First-principles data

* formation of cyclo[C(CH₂CH₃)CH₂CH₂CHCH]* and H* from cyclo[C(CH₂CH₃)CH₂CH₂CH₂CH]* on the Ru(0001) facet: r2SCAN+rVV10//rev-vdW-DF2 (remark: not checked against measurements) ΔE of reaction with adsorbates at infinite separation -0.53 eV
* [MoO(NH₂OH)(OH)₃]⁰(aq), distorted square pyramidal, doublet, ligand bound by 1 O on N, protonated at amine N; ligand, in any protonation state: hydroxylamine: B3LYP-D4/C-PCM with no outer waters bond length from Mo to the ligand's O on N 2.054 Å, molybdenum–oxo bond distance 1.697 angstrom, d_min(Mo–OH) 1.953 angstrom, longest Mo–OH bond length 1.970 angstrom